Simulation summary

Formula & Symmetry & Case & Theory & Isotropic ¹⁴N hyperfine coupling a [MHz] & Axial ¹⁴N hyperfine coupling b (A∥ = a + 2b) [MHz] & Quadrupole coupling eQVzz/h of ¹⁴N [MHz] & Net spin on the atom (in its Voronoi cell) [electrons] \\
\hline
wurtzite AlN & No. 186 & molybdenum substituting for aluminum, charge -1, spin 2, about C1 symmetry, nucleus: N with 3 Al at 1.86 Å and 1 Mo at 2.12 Å, 2.12 Å from the atom with the most spin & PBEsol on HSE06 geometries & -1.58 & -0.73 & 0.74 & 0.137 \\
beta-Si₃N₄ & - & aluminum–aluminum defect pair (Al(Si)–Al(Si)), charge -1, spin 1/2, about Cs symmetry, nucleus: N with 3 Si at 1.74 to 1.75 Å, 2.84 Å from the atom with the most spin, mean of 2 alike & DD-PBE0 on HSE06 geometries & 5.79 & 4.48 & -1.60 & 0.077 \\